{"formula": "LaNiBi", "sg": "F-43m", "case": "under +1.2% shear between [001] and [110]", "xc": "PET-OMat-S (machine-learned potential)", "energy relative to the unstrained cell [meV/atom]": 0.292, "shear stress [GPa]": 0.305}
{"formula": "D03 Fe3Al", "case": "(111) in-plane biaxial strain of +1.2%", "xc": "MEAM (force field)", "energy relative to the unstrained cell [meV/atom]": 3.423, "mean in-plane stress, positive in tension [GPa]": 3.753}
{"formula": "In2Ga2As3Sb", "sg": "P3m1", "case": "under uniaxial strain of +1.6% in the [1-100] direction", "xc": "DFT (PBEsol)", "energy relative to the unstrained cell [meV/atom]": 1.528, "uniaxial stress, positive in tension [GPa]": 1.128}
{"formula": "3R-MoSe2", "case": "under uniaxial strain of +1% in the [1-100] direction", "xc": "DFT (LDA)", "energy relative to the unstrained cell [meV/atom]": 1.047, "uniaxial stress, positive in tension [GPa]": 1.705}